{"compound": "free-standing (010) slab of polar orthorhombic (Pca21) ZrO2 with 3 cation layers", "system": "polar axis along c, clean surfaces", "method": "one-shot HSE06 on r²SCAN+rVV10 orbitals and geometries", "remark": "not checked against measurements", "ΔE_bulk of the parent phase relative to the m-phase (P21/c) [meV per cation]": 62.4}
{"compound": "free-standing (011) slab of polar orthorhombic (Pca21) HfO2 with 8 cation layers", "system": "top and bottom surfaces each with 1 adsorbed H2O per 37 Å² cell, polar direction c", "method": "PBEsol on r²SCAN+rVV10 geometries", "remark": "not checked against measurements", "ΔE_bulk of the parent phase relative to the m-phase (P21/c) [meV per cation]": 60.0}